Formula  System  Method  Zr 4d character of the excess-electron orbital in the rearranged anion [%]  C 2p character of the excess-electron orbital in the rearranged anion [%]  Cl 3p character of the excess-electron orbital in the rearranged anion [%]  Fraction of the rearranged anion's excess-electron orbital lying outside the occupied free-atom shells [%]  √⟨r²⟩ for the orbital holding the added electron in the rearranged anion [Å]
gaseous Zr(CH2Ph)Cl3  name: (benzyl)trichlorozirconium  ωB97M-V//ωB97X-D3(BJ)  49  30  9  8  2.2